First-principles data

According to LAK on r²SCAN geometries, a Zn atom (bonded to 4 O; to 5 O without the defect; 2.56 Å from the defect) at an O vacancy holding one H (charge -1; as H on metal; the missing O was bonded to 2 In and 2 Zn; nearest metals Zn at 2.0 Å, In at 2.3 Å, In at 2.4 Å, Ga at 2.5 Å and Zn at 2.6 Å) in amorphous oxide with a metal composition of In:Ga:Zn = 3:1:1 (remark: such values missed their lab check; a learned potential made the glass; it may ionize in a larger cell; metals trap two of the electrons, and in HSE06 such forms are almost never as stable as charge +1) has a quadrupole coupling C_Q of ⁶⁷Zn of 15.5 MHz. At the HSE06 on r²SCAN geometries level, a Zn atom (bonded to 4 O at 1.90 to 2.03 Å) in amorphous oxide with a metal composition of In:Ga:Zn = 5:1:6 (undefected host, quenched structure no. 3) (remark: such values missed their lab check; a learned potential made the glass) shows a quadrupole coupling C_Q of ⁶⁷Zn of -19.9 MHz. At the LAK on r²SCAN geometries level, a Zn atom (bonded to 3 O; to 4 O without the defect; 1.71 Å from the defect) at an O vacancy (charge 0; the missing O was bonded to 1 In and 2 Zn; nearest metals In at 1.7 Å, Zn at 1.7 Å, Zn at 2.9 Å, Ga at 3.1 Å and Ga at 3.3 Å) in a-InGaZnO4 (low density, 5.24 g/cc) (remark: such values missed their lab check; a learned potential made the glass) shows a quadrupole coupling C_Q of ⁶⁷Zn of 19.5 MHz. At the LAK on r²SCAN geometries level, a Zn atom (bonded to 4 O; 2.33 Å from the defect) at interstitial H (charge -1; as a hydroxyl; nearest metals Zn at 2.3 Å, In at 2.6 Å, In at 2.7 Å, In at 3.0 Å and In at 3.0 Å) in amorphous oxide with a metal composition of In:Ga:Zn = 2:1:1 (remark: such values missed their lab check; a learned potential made the glass; it may ionize in a larger cell; metals trap two of the electrons, and in HSE06 such forms are almost never as stable as charge +1) shows a quadrupole coupling C_Q of ⁶⁷Zn of -13.7 MHz. According to r²SCAN with semicore states, a Zn atom (bonded to 5 O at 1.99 to 2.49 Å) in amorphous oxide with a metal composition of In:Ga:Zn = 2:1:3 (undefected host, quenched structure no. 1) (remark: such values missed their lab check; a learned potential made the glass) has a quadrupole coupling C_Q of ⁶⁷Zn of -20.4 MHz. According to r²SCAN with semicore states, a Zn atom (bonded to 4 O at 1.90 to 1.99 Å) in amorphous oxide with a metal composition of In:Ga:Zn = 3:1:2 (undefected host, quenched structure no. 6) (remark: such values missed their lab check; a learned potential made the glass; the sign means little, as η is near 1) has a quadrupole coupling C_Q of ⁶⁷Zn of 15.6 MHz. According to HSE06 on r²SCAN geometries, a Zn atom (bonded to 4 O at 1.91 to 2.19 Å) in indium zinc oxide (amorphous, 1 In per 3 Zn) (undefected host, quenched structure no. 4) (remark: such values missed their lab check; a learned potential made the glass) has a quadrupole coupling C_Q of ⁶⁷Zn of -27.9 MHz. At the LAK on r²SCAN geometries level, a Zn atom (with a share of the trapped electrons; neighbours O at 1.94, 1.99 and 2.03 Å; nearest metal In at 2.56 Å; 1.8 Å from the defect) at an O vacancy (charge 0; the missing O was bonded to 2 In and 2 Zn; nearest metals Zn at 1.8 Å, In at 1.9 Å, Zn at 2.2 Å, In at 2.5 Å and In at 2.9 Å) in amorphous oxide with a metal composition of In:Ga:Zn = 2:1:2 (remark: such values missed their lab check; a learned potential made the glass; it may ionize in a larger cell; the sign means little, as η is near 1) shows a quadrupole coupling C_Q of ⁶⁷Zn of 19.6 MHz and a field-gradient asymmetry η of 0.92. At the r²SCAN with semicore states level, a Zn atom (bonded to 4 O at 1.92 to 2.05 Å) in amorphous oxide with a metal composition of In:Ga:Zn = 1:1:4 (undefected host, quenched structure no. 2) (remark: such values missed their lab check; a learned potential made the glass) shows a quadrupole coupling C_Q of ⁶⁷Zn of -19.9 MHz. At the r²SCAN with semicore states level, a Zn atom (bonded to 4 O at 1.91 to 2.01 Å) in gallium zinc oxide (amorphous, 1 Ga per 2 Zn) (undefected host, quenched structure no. 1) (remark: such values missed their lab check; a learned potential made the glass) shows a quadrupole coupling C_Q of ⁶⁷Zn of 14.1 MHz. According to DFT-r2SCAN, a Zn atom (bonded to 4 O; 3.99 Å from the defect) at interstitial H (charge -1; as a hydroxyl; nearest metals In at 2.6 Å, In at 2.8 Å, Zn at 2.8 Å, In at 2.9 Å and Zn at 3.0 Å) in amorphous oxide with a metal composition of In:Ga:Zn = 4:2:3 (remark: such values missed their lab check; a learned potential made the glass; it may ionize in a larger cell; metals trap two of the electrons, and in HSE06 such forms are almost never as stable as charge +1) has a quadrupole coupling C_Q of ⁶⁷Zn of -21.1 MHz and a field-gradient asymmetry η of 0.39. According to HSE06 on r²SCAN geometries, a Zn atom (bonded to 4 O; 3.07 Å from the defect) at interstitial H (charge -1; as H on metal; nearest metals Zn at 1.7 Å, Zn at 1.8 Å, Ga at 2.2 Å, Zn at 2.9 Å and Zn at 3.1 Å) in amorphous oxide with a metal composition of In:Ga:Zn = 1:1:2 (remark: such values missed their lab check; a learned potential made the glass; usually not the lowest form at this charge; includes a lasting rearrangement of the glass) has a quadrupole coupling C_Q of ⁶⁷Zn of 24.3 MHz. According to DFT-r2SCAN, a Zn atom (bonded to 4 O at 1.93 to 2.05 Å) (the lower in coupling of 2 such) in amorphous oxide with a metal composition of In:Ga:Zn = 1:3:2 (undefected host, quenched structure no. 2) (remark: such values missed their lab check; a learned potential made the glass) has a quadrupole coupling C_Q of ⁶⁷Zn of -20.3 MHz and a field-gradient asymmetry η of 0.69. At the DFT-r2SCAN level, a Zn atom (bonded to 4 O; 3.91 Å from the defect) at interstitial H (charge -1; as H on metal; nearest metals Ga at 1.6 Å, Zn at 2.0 Å, Zn at 2.8 Å, Zn at 2.9 Å and Zn at 3.1 Å) in gallium zinc oxide (amorphous, 1 Ga per 5 Zn) (remark: such values missed their lab check; a learned potential made the glass; usually not the lowest form at this charge; includes a lasting rearrangement of the glass) shows a quadrupole coupling C_Q of ⁶⁷Zn of 24.1 MHz and a field-gradient asymmetry η of 0.19. At the HSE06 on r²SCAN geometries level, a Zn atom (bonded to 4 O; 3.00 Å from the defect) at interstitial H (charge -1; as H on metal; nearest metals Zn at 1.6 Å, Ga at 2.6 Å, Zn at 2.6 Å, Zn at 3.0 Å and Ga at 3.1 Å) in gallium zinc oxide (amorphous, 1 Ga per 1 Zn) (remark: such values missed their lab check; a learned potential made the glass; usually not the lowest form at this charge; the sign means little, as η is near 1) shows a quadrupole coupling C_Q of ⁶⁷Zn of 15.7 MHz. At the DFT-r2SCAN level, a Zn atom (bonded to 4 O; 3.25 Å from the defect) at an O vacancy holding one H (charge +1; as H on metal; the missing O was bonded to 2 In, 1 Ga and 1 Zn; nearest metals In at 1.8 Å, Zn at 2.2 Å, Ga at 2.2 Å, In at 2.5 Å and Zn at 3.4 Å) in amorphous oxide with a metal composition of In:Ga:Zn = 1:3:6 (remark: such values missed their lab check; a learned potential made the glass; includes a lasting rearrangement of the glass) shows a quadrupole coupling C_Q of ⁶⁷Zn of 22.6 MHz and a field-gradient asymmetry η of 0.40. According to LAK on r²SCAN geometries, a Zn atom (bonded to 4 O at 1.91 to 2.28 Å) in indium zinc oxide (amorphous, 1 In per 2 Zn) (undefected host, quenched structure no. 1) (remark: such values missed their lab check; a learned potential made the glass) has a quadrupole coupling C_Q of ⁶⁷Zn of 52.7 MHz.